{"compound": "rutile TiO2", "space_group": "P42/mnm", "system": "Mn on Ti's site, charge +1, spin 2, about C1 symmetry, nucleus: Ti with 6 O at 1.81 to 2.19 Å, 3.82 Å from the atom with the most spin, mean of 2 alike", "method": "DD-PBE0 on HSE06 geometries", "remark": "hardly checked against measurements for such a metal; a lower, rearranged state exists", "⁴⁷Ti Fermi contact term a_iso [MHz]": 0.52, "dipolar hyperfine constant T for ⁴⁷Ti (A∥ = a_iso + 2T) [MHz]": 0.04}